Calculated properties

r2SCAN+rVV10 run on bare α-Al2O3(0001), surface Al atom (bonded to 5 O; 1.6 Å below the adsorbate-free surface's top heavy atom; one of 2 alike) beside intact adsorbed WOCl4, coverage 0.73 per nm² (remark: partly dissociated, with a bond stretched by over 18%; at best metastable, as a reacted form is lower; a bond of the surface opens) finished: Al-O bond length (min) = 1.78 Å, largest bond length d(Al–O) = 1.87 Å